## rhombohedral MoS2, -2% uniaxial strain along [1-100]
rVV10 results
min. optical phonon freq. at Γ (imag. as negative): 270.3 1/cm

## HfRuI6 [#162]
rVV10 results
min. optical phonon freq. at Γ (imag. as negative): -48.84 1/cm

## YIn2ScO6 [P1]
PBEsol results
min. optical phonon freq. at Γ (imag. as negative): 90.22 1/cm
direction-averaged optical dielectric constant: 4.596
direction-averaged n(0): 2.144

## ZnInAlTe4 [#82]
HISS+SOC results
min. optical phonon freq. at Γ (imag. as negative): 59.28 1/cm

## MgMoO4 [#14]
PET-OMat-S (machine-learned potential) results
remark: doubtful
min. optical phonon freq. at Γ (imag. as negative): 15.59 1/cm

## LaPdO4 [#2]
r2SCAN results
min. optical phonon freq. at Γ (imag. as negative): 72.87 1/cm

## InSb, +1% uniaxial strain along [110]
PBEsol results
min. optical phonon freq. at Γ (imag. as negative): 171.8 1/cm
average lattice thermal conductivity at 300 K: 13.63 W m-1 K-1
directionally averaged lattice thermal conductivity at 300 K without isotope scattering: 13.71 W m-1 K-1
measured: unstrained InSb (F-43m): thermal conductivity = 0.18 W/(cm K), or 18 W/(m K) (300 K)

## PbGe [#44]
SevenNet-l3i5 (machine-learned potential) results
min. optical phonon freq. at Γ (imag. as negative): 17.92 1/cm

## TiV2Ga3 [#65], -2.4% uniaxial strain along [010]
HSE06 results
min. optical phonon freq. at Γ (imag. as negative): 172.4 1/cm

## BeZnCd4Te6 [#8]
r2SCAN results
min. optical phonon freq. at Γ (imag. as negative): 33.99 1/cm
direction-averaged optical dielectric constant: 7.382
direction-averaged n(0): 2.717

## Pt2Mo-type VNi2 [#71], +1.6% biaxial strain in the (010) plane
PBEsol results
min. optical phonon freq. at Γ (imag. as negative): 196.5 1/cm

## SrZnWO5 [C2/c]
PET-OMat-S (machine-learned potential) results
min. optical phonon freq. at Γ (imag. as negative): 62.25 1/cm